Calculated properties

Crystal & Space group & Case & Theory & Remark & Result \\
\hline
La3P2S & P-3m1 & - & r2SCAN+SOC & - & average DOS within approximately ±0.2 eV of the Fermi level 0.299 states/eV per atom \\
Cu1 Ge2 Mg3 Sc3 & P31m & Pb$_{\mathrm{Ge}}$ center, 1 out of 6 & HSE06 & - & average DOS within approximately ±0.4 eV of the Fermi level 0.316 states/eV per atom \\
Au1 In1 Te2 & - & Te$_{\mathrm{In}}^{×}$ center in a sheet, 32-site supercell, all Δμ = 0 relative to the elemental phases & r2SCAN+D3(BJ) & doubtful: it includes the strain energy of another functional's geometry & formation energy E$_f$ 2.57 eV \\
FeCo3B4 & Cm & - & LDA & - & average DOS within approximately ±0.4 eV of the Fermi level 0.640 states/eV per atom; spin polarisation in the vicinity of the Fermi level -7.36 %; maximum local spin moment 0.295 Bohr magnetons \\
Mo1 Ni8 W1 & P2/m & - & EAM (force field) & - & maximum zone-centre phonon frequency ω$_{max}$ of the modelled cell 294.8 cm-1 \\
La1 Rb1 S2 & R$\bar{3}$m & V$_{\mathrm{S}}^{×}$ center, 28-site supercell, all Δμ = 0 relative to the elemental phases & r2SCAN & - & formation energy E$_f$ 5.28 eV \\
TaWSSe3 & Cm & P substituting for Se (site 1 of 6), 1 in 12 & r2SCAN+D3(BJ) & - & substitutional energy 1.54 eV \\
S3 Sc1 U1 & Cmcm & - & vdW-DF2 & - & average DOS within approximately ±0.4 eV of the Fermi level 0.748 states/eV per atom; spin polarisation in the vicinity of the Fermi level 75.88 %; maximum local spin moment 2.413 Bohr magnetons \\
B1 Mg2 Pt6 & Fm$\bar{3}$m & - & HSE06 & - & average DOS within approximately ±0.4 eV of the Fermi level 0.342 states/eV per atom \\
InHBr & C2/m & (001) surface, 17.9 Å film & HSE06 & - & EA 2.69 eV \\
BaNi2P4 & I4/mmm & - & r2SCAN & - & length of lattice vector a 6.526 Å; unit-cell parameter c 5.750 Å; mass density 5.135 g cm⁻³; average nearest-neighbor distance 2.363 Å; average distance from Ni to its 4 nearest neighbors 2.210 Å \\
CaTlBr3 & P21/m & - & r2SCAN+rVV10 & - & calculated minimum vertical band gap 4.179 eV \\
Mo1 S10 Ta2 W2 & Cm & two-dimensional crystal, 1L nanosheet & HISS & - & calculated band gap 0.67 eV \\
O6 Pb1 Sn1 Sr2 & P2$_1$/c & - & r2SCAN+rVV10 & - & calculated minimum vertical band gap 1.724 eV \\
Sb1 Sc1 Te4 Tl2 & P2/m & - & HSE06 & - & calculated maximum bandgap in the neighbourhood of the Fermi energy 0.522 eV; calculated ε(lowest unoccupied) − ε(highest occupied) 0.522 eV \\
Pd10 S1 Se1 & P$\bar{1}$ & - & HSE06 & - & enthalpy of formation -0.19 eV per atom \\